Q: What does HSE06 ΔSCF on r²SCAN+rVV10 geometries give for a surface Zr atom (bonded to 6 O, and to N of the adsorbate; 1.5 Å below the adsorbate-free surface's top heavy atom; one of 2 alike) beside intact adsorbed HfCp(NMe2)3 on (-111)-oriented monoclinic ZrO2 after surface hydroxylation (4.5 × 10¹⁴ OH/cm² in bridging sites) (adsorbed at an areal density of 0.75/nm²) (remark: its lab check passed, but had no case like this; partly dissociated, with a bond stretched by over 18%; its calibration, in a metal, may not carry over; at best metastable, as a reacted form is lower; a bond of the surface opens; less sure, as electrons probably drifted into a level that the hole pulls down; less sure for a transition metal in a compound)?
A: The EB(Zr 3d5/2) (adsorbate-free surface E_vac = 0, calibrated to one experimental line) is 186.12 eV.